Simulation summary

| formula | symmetry | system | theory | remark | shearing stress [GPa] |
|---|---|---|---|---|---|
| SnWO5 | Pm | +4.5% shear strain between [001] and [010] | PET-OMAD-S+D3(BJ) (machine-learned potential) | - | 1.989 |
| ordered Sn<sub>0.5</sub>Ge<sub>0.5</sub>S<sub>2</sub> | P2/m | +6.75% shear strain between [010] and [001] | LDA | - | 3.865 |
| In4SbBi3 | Pmma | +4.5% shear strain between [100] and [001] | PBE | - | 0.809 |
| Ga2NAs | P3m1 | +3% shear strain between [11-20] and [1-100] | PBE | - | 1.107 |
| HfTiN2O | Cm | +2.25% shear strain between [100] and [010] | PBEsol | - | 2.542 |
| HfTi3O8 | P-4m2 | +6.75% shear strain between [110] and [001] | MACE-MPA-0 (machine-learned potential) | - | 2.959 |
| NaScSe<sub>2</sub>O<sub>6</sub> | Pnma | +4.5% shear strain between [010] and [100] | r2SCAN | - | 0.554 |
| ordered GeS<sub>0.5</sub>Se<sub>0.5</sub> | Pmn2<sub>1</sub> | +3.6% shear strain between [100] and [001] | LDA | - | 1.895 |
| Rb<sub>3</sub>CuO<sub>2</sub> | R-3c | +0.75% shear strain between [0001] and [11-20] | PBE | doubtful | 0.070 |
| K3TaNb2O9 | P4mm | +3% shear strain between [110] and [001] | PET-OMat-S (machine-learned potential) | - | 2.131 |
| NaAgCuF<sub>4</sub> | Pc | +4.5% shear strain between [010] and [001] | LDA | - | 0.868 |
| tetragonal Mg2GeZnS4 | P4mm, No. 99 | +3% [100]/[001] shear strain | LDA | - | 1.441 |
| Ti2Mo9Cu | C2/m | +2.25% shear strain between [100] and [001] | PBEsol | doubtful | 1.999 |
| Ag5Cu2Al5 | P3m1 | +1.5% shear strain between [1-100] and [11-20] | optB88-vdW | - | 0.160 |
| PdAuSn<sub>8</sub> | C222 | +1.12% shear strain between [001] and [100] | PBE | - | 0.276 |
| BST 50/50 | I4mm | +1.5% shear strain between [001] and [100] | PBE | - | 0.878 |